Computed values

[PBEsol] cobalt aluminide in Pm-3m, freestanding (110) thin film (t = 1.2 nm), 6 atomic layers, with 8.9 O atoms/nm² adsorbed in an ordered layer on the top face, 300 K, current along [001], by projection on atomic spheres: ballistic conductance projected onto layer 6 from the top (Al + Co), normalized to the total = 22.2 %